DFT results

## pristine W(110), reaction Ta(NtBu)(NMe2)3 → C10H26N4Ta* + H* (by C-H scission; Ta(NtBu)(NMe2)3 = (tert-butylimido)tris(dimethylamido)tantalum), surface cell area 1.13 nm²
rev-vdW-DF2//r2SCAN+rVV10 results
remark: r2SCAN+rVV10 missed its lab check on barriers
activation barrier from the adsorbed state: 0.61 eV
apparent activation energy relative to the separated reactants: -3.38 eV

## hydroxylated α-cristobalite SiO₂(101) (single silanols, 4.9 OH/nm²), C atom (in C2H5Al; bonded to 3 H and Al) of the adsorbed product of the step O-AlMe2* + H → O-AlMe(CH2)* + H2 (earlier: AlMe3 monomer binds at O-H and loses Me as CH4), areal coverage of 0.61 per square nanometer
r2SCAN ΔSCF on r2SCAN+rVV10 geometries results
remark: its lab check passed, but had no case like this; the product may have lower forms
BE(C 1s) relative to E_vac of the surface prior to adsorption (single-line experimental calibration): 289.16 eV

## Al₂O₃/Si(001) interface, O atom (bonded to 3 Al at 1.76 to 1.85 Å; 6.7 Å into the amorphous Al2O3 from the interface) in a stack
PBEsol ΔSCF on HSE06 geometries results
remark: atoms' shifts narrowly missed their lab check; one small model of the interface
O 1s core-level shift with respect to the mean binding energy in the a-Al₂O₃ interior: 0.14 eV
initial-state component of the oxygen 1s chemical shift from the mean peak position inside the amorphous Al₂O₃: -0.01 eV
final-state part of the O 1s CLS (vs. a-Al₂O₃ interior mean): 0.15 eV

## gas-phase dissociative ionization e⁻ + MoMeF5 → MoMeF4⁺ + F + 2 e⁻
r2SCAN-D4//ωB97X-D3(BJ) results
remark: not checked against measurements; a ground state's spin is unsure
thermochemical reaction threshold ΔE(0 K): 12.61 eV

## otherwise H-covered Si/Ge(001)-(2×1) with 1 ML Si, reaction Cl* + H* → HCl(g) (recombinative desorption) at neighbouring atoms of two dimers in one row (Si-Cl and Si-H), 2.56 nm² supercell
rev-vdW-DF2//r2SCAN+rVV10 results
remark: r2SCAN+rVV10 missed its lab check on barriers; a state with two lone dangling bonds may have a lower, spin-polarized form; the saddle may be that of another motion
activation energy: 2.63 eV
reverse activation energy from the adsorbed products: 0.00 eV
overall activation energy, largest rise from any state to a later one, with desorption included: 3.04 eV

## clean (001) surface of GaAs in the β2(2×4) structure, reaction 2 P (top layer) → P2(g) + a dimer vacancy (desorption of a group V dimer) at the two atoms of one dimer (bare P and bare P), top-layer dimer, 2.55 nm² cell
ωB97M-V//r2SCAN+rVV10 results
remark: not checked against measurements
ΔE_rxn (separated products): 3.00 eV

## initially bare Si(100), with buckled dimers (p(2×2)), after adding 13.5 F per nm², one impact of a neutral 25 eV Ar atom, incident along the normal, aimed at a point 0.1 Å from the highest Si atom, on a line that passes 1.30 Å from F 0.8 Å above the top and 1.50 Å from F 0.6 Å above the top, slab at 0 K, depths below the host's highest atom, negative above it
r2SCAN molecular dynamics results
remark: one trajectory, not a mean
projectile–nearest-atom separation at 60 fs: 2.74 Å
projectile–nearest-atom separation at 81.4 fs: 2.72 Å
projectile–nearest-atom separation at 102.4 fs: 3.11 Å
projectile–nearest-atom separation at 123.1 fs: 3.65 Å

## uncharged aqueous species [Sn(C₆H₄O₂)(OH)₂(H₂O)₂], octahedral, singlet, ligand bound by 2 phenolic O; ligand, in any protonation state: catecholate
B3LYP-D4/C-PCM with 12 explicit outer waters results
mean bond length from Sn to the ligand's phenolic O: 2.083 Å
average Sn–O(hydroxide) bond length: 2.038 Å
mean Sn–O(H2O) bond length: 2.172 Å
no. of H-bonds donated to outer H₂O: 6
total number of HBs accepted from the outer solvating waters: 7

## Pt (platinum) (#225), substitutional Ti (Pt site) at the 1/2⟨110⟩ dislocation of 60° character, b = 1/2⟨110⟩, ξ ∥ ⟨110⟩, (111) glide plane, defect repeated periodically every 8.3 Å along the line
PBEsol results
nearest-neighbor distance of Ti at the dislocation core: 2.67 Å
Löwdin charge on Ti at the dislocation core: 0.35 e
distance from the dislocation core center to the most stable site: 5.3 Å
excess Voronoi volume of the lowest-energy site, evaluated in the undecorated dislocation core: -1.1 %

## aqueous reaction between HF and Si(OH)₃-CH₂SiH₃ (a cluster analogue of SiC or SiCO) that breaks the Si–C linkage, 3 additional explicit water molecules, 1 M etchant, dissociative pathway
ωB97M-V/SMD//B3LYP-D4 results
remark: this method missed its lab check; no saddle was found, so a constrained structure stands in for it
electronic energy of the third transition state relative to the separated reactants (Si-F forms and 3 H transfers): 90.0 kJ/mol

## gas-phase reaction Rh(OAc)3 → Rh(OAc)2 + OAc
PBE0-D3(BJ) results
Rh-L bond length in the reactant (L = leaving ligand, bound through O): 2.041 Å
total Wiberg-Mayer bond order to the dissociating ligand: 0.83
atoms-in-molecules (AIM) charge on the leaving ligand in the reactant: -0.47 e
non-ZPE-corrected dissociation energy to fragments in their unrelaxed geometries: 398 kJ/mol

## zinc-blende aluminum antimonide, nitrogen substituting for antimony (N_{Sb}), neutral charge state, defect density 1×10²⁰ cm⁻³
PBEsol (partly with r2SCAN force constants) + T-matrix and Boltzmann transport results
remark: the same calculation in r2SCAN missed its lab check
mode-averaged phonon-defect scattering rate at 0.5 THz with only the interatomic force constants (IFCs) perturbed: 0.016 ns⁻¹
mode-averaged phonon-defect scattering rate at 1 THz with only the interatomic force constants (IFCs) perturbed: 0.89 ns⁻¹
mode-averaged phonon-defect scattering rate at 1.5 THz with only the interatomic force constants (IFCs) perturbed: 16 ns⁻¹
mode-averaged phonon-defect scattering rate at 2 THz with only the interatomic force constants (IFCs) perturbed: 100 ns⁻¹
mode-averaged phonon-defect scattering rate at 3 THz with only the interatomic force constants (IFCs) perturbed: 140 ns⁻¹

## pristine Ru(0001), inhibitor layer of diethyl sulfide (bound by Et2S → C2H5S* + C2H5*), surface cell area 1.57 nm²
optB88-vdW//r2SCAN+rVV10 results
remark: r2SCAN+rVV10 missed its lab check on layers' densities and losses; this form may be reached only by further steps
saturation density of molecules, until sites are exhausted or further molecules bind over 1.7 eV more weakly than the first: 3.2 molecules per nm²

## a-Si₃N₄ slab terminated by NH₂ (4.3 nm⁻²) and NH (4.3 nm⁻²), reaction N-H* + Ru(EtCp)2 → N-Ru(EtCp)* + EtCpH (Ru(EtCp)2 = bis(ethylcyclopentadienyl)ruthenium) at a full inhibitor layer of hexafluoroacetylacetone (enol) (bound by Hhfac + NH2* → C5HO2F6* + NH3; 1.7 per nm²), surface cell area 1.16 nm²
optB88-vdW//r2SCAN+rVV10 results
remark: not checked against measurements; its edge-sharing tetrahedra may be unusually reactive; one patch of a glass that a learned potential made; the slab has a lower form
apparent activation energy relative to the separated reactants: 2.22 eV
activation barrier from the adsorbed state: 3.12 eV
ΔE_TS, inhibited minus uninhibited surface, each at its best site: 0.93 eV
final-state energy with products adsorbed, relative to reactants at infinite separation: 1.64 eV
net reaction energy with reactants and products at infinite separation: 3.11 eV

## C (Fd-3m), Co migration by the interstitial mechanism, path: the lowest for long-range travel, charge +1
r2SCAN results
remark: a rival form or path lies close; this method missed its lab check
activation energy for migration under hydrostatic strain, volume change -1.5%: 0.863 eV
activation energy for migration under hydrostatic strain, volume change +1.5%: 0.764 eV
E_m at -2% biaxial (001) in-plane strain, most favourable orientation: 0.807 eV
E_m at +2% biaxial (001) in-plane strain, most favourable orientation: 0.649 eV
migration energy at -1% strain under uniaxial stress along [110], most favorable orientation: 0.773 eV
migration energy at +1% strain under uniaxial stress along [110], most favorable orientation: 0.839 eV

## cubic gallium(III) arsenide, chlorine at an interstitial site (Clᵢ), most stable configuration on the diffusion path
HSE06 results
remark: a rival form or path lies close; the same calculation in r2SCAN missed its lab check
relaxation volume in charge state +1 with the Fermi level at the valence band maximum: 26.6 Å^3
trace of the relaxation volume tensor for q = +1, E_F at the CBM: 45.4 Å^3